Simulation summary

## bare Ru(0001), thiophene adsorbed, 1.01 nm² cell
r²SCAN+rVV10 results
shortest distance from the molecule's S to the surface's Ru: 2.34 Å
shortest distance from the molecule's C to the surface's Ru: 2.13 Å
elongation of the molecule's most stretched C-S bond on adsorption: 6 %
net Bader charge of the adsorbed molecule: -0.36 e